crystal	symmetry	case	theory	remark	result
hexagonal Ti2AgAl3	P6_3/mmc, hexagonal	-	GAM	-	density of states N(E) averaged over approximately EF ± 0.4 eV 0.854 states/eV per atom; degree of spin polarisation around EF -5.84 %; maximum local spin moment 0.251 Bohr magnetons
cubic Co2AlSi	Fm-3m, cubic	spin-restricted	HSE06	-	density of states N(E) averaged over approximately EF ± 0.4 eV 0.645 states/eV per atom; total energy with respect to the ferromagnetically initialised solution 429.1 meV per Co atom
tetragonal WCo2Pt	I-4m2, tetragonal	spin-restricted	PBEsol	-	density of states N(E) averaged over approximately EF ± 0.4 eV 1.230 states/eV per atom; total energy with respect to the ferromagnetically initialised solution 23.34 meV per Co atom
rhombohedral PdNi5Te6Se2	R3m, rhombohedral	external pressure of 0.5 GPa	PBEsol	-	density of states N(E) averaged over approximately EF ± 0.4 eV 0.596 states/eV per atom
monoclinic WPS5	C2/c, monoclinic	-	r2SCAN	-	density of states N(E) averaged over approximately EF ± 0.4 eV 0.333 states/eV per atom
LiNbIrAl	P-42m	+0.8% biaxial strain in the (100) plane	r2SCAN	-	density of states N(E) averaged over approximately EF ± 0.4 eV 0.203 states/eV per atom; strain energy 1.448 meV per atom; average of the two in-plane principal stresses (tension taken as positive) 1.944 GPa
Mo3VS2Se6	Pm	-	rev-vdW-DF2	-	density of states N(E) averaged over approximately EF ± 0.4 eV 0.323 states/eV per atom
rhombohedral Sr3In2O4Te2	R-3m, rhombohedral	constrained to the Sr3Bi2O4Te2 lattice	HSE06+D3(BJ)	-	density of states N(E) averaged over approximately EF ± 0.4 eV 0.153 states/eV per atom
VPd	P4/mmm	on the lattice of VAu	TM	-	density of states N(E) averaged over approximately EF ± 0.4 eV 1.242 states/eV per atom
triclinic Ag2C3S3	P-1, triclinic	-	BEEF-vdW	-	density of states N(E) averaged over approximately EF ± 0.4 eV 0.204 states/eV per atom
orthorhombic Ta4IrAu3Al4	Amm2, orthorhombic	external pressure of 10 GPa	r2SCAN	-	density of states N(E) averaged over approximately EF ± 0.4 eV 0.475 states/eV per atom
monoclinic ScTi5N6	C2/m, monoclinic	external pressure of 8 GPa	WC	-	density of states N(E) averaged over approximately EF ± 0.4 eV 0.370 states/eV per atom
monoclinic La6Bi3PTe2	C2/m, monoclinic	-	HSE12	-	density of states N(E) averaged over approximately EF ± 0.4 eV 0.281 states/eV per atom
trigonal NbMo3Se7Te	P3m1, trigonal	biaxial ε∥ = -2%, (0001) plane	rev-vdW-DF2	-	density of states N(E) averaged over approximately EF ± 0.4 eV 0.353 states/eV per atom; strain energy 11.25 meV per atom; average of the two in-plane principal stresses (tension taken as positive) -4.190 GPa
tetragonal BaCaMnCoO5	I4/mmm, tetragonal	+2% [001] uniaxial strain, lateral dimensions fixed	PBEsol	-	density of states N(E) averaged over approximately EF ± 0.4 eV 0.470 states/eV per atom; degree of spin polarisation around EF -36.38 %; maximum local spin moment 3.018 Bohr magnetons
Y6PbGe3Si4	P1	-3% biaxial strain in the (001) plane	mBEEF	-	density of states N(E) averaged over approximately EF ± 0.4 eV 0.390 states/eV per atom
orthorhombic RhCoPtAl	Pmmm, orthorhombic	two-up, one-down spin sequence	r2SCAN	doubtful: it relaxed to a cell whose proportions differ from the given one's by over 8%	density of states N(E) averaged over approximately EF ± 0.4 eV 0.608 states/eV per atom; degree of spin polarisation around EF -24.38 %; maximum local spin moment 2.118 Bohr magnetons; energy referenced to the solution from a parallel initial spin alignment 19.20 meV per Co atom
tetragonal Ta2MnPd9	I4/mmm, tetragonal	+1.2% [100] uniaxial strain	r2SCAN	not the ground state	density of states N(E) averaged over approximately EF ± 0.4 eV 0.496 states/eV per atom; degree of spin polarisation around EF 6.98 %; maximum local spin moment 4.430 Bohr magnetons; strain energy 1.638 meV per atom; axial stress under uniaxial loading (tensile positive) 2.803 GPa
triclinic C20H20F6O4PS12	P-1, triclinic	-0.75% [010] uniaxial strain	r2SCAN+D4	-	density of states N(E) averaged over approximately EF ± 0.4 eV 0.068 states/eV per atom
trigonal Zr3CN2	P-3m1, trigonal	-	LDA	-	density of states N(E) averaged over approximately EF ± 0.4 eV 0.296 states/eV per atom
tetragonal Mn8Co10NiPd	I4/mmm, tetragonal	+2.4% (001) biaxial strain, out-of-plane dimension fixed	r2SCAN	-	density of states N(E) averaged over approximately EF ± 0.4 eV 0.901 states/eV per atom; degree of spin polarisation around EF 14.93 %; maximum local spin moment 3.101 Bohr magnetons
orthorhombic Pd12Sn3Sb	Fmm2, orthorhombic	-	r2SCAN	-	density of states N(E) averaged over approximately EF ± 0.4 eV 0.406 states/eV per atom
trigonal ZrPt3S4Se4	P3m1, trigonal	external pressure of 1 GPa	r2SCAN+D3(BJ)	-	density of states N(E) averaged over approximately EF ± 0.4 eV 0.135 states/eV per atom
trigonal W3VS2Se4Te2	P3m1, trigonal	-	HLE17	-	density of states N(E) averaged over approximately EF ± 0.4 eV 0.205 states/eV per atom; degree of spin polarisation around EF 25.54 %; maximum local spin moment 1.667 Bohr magnetons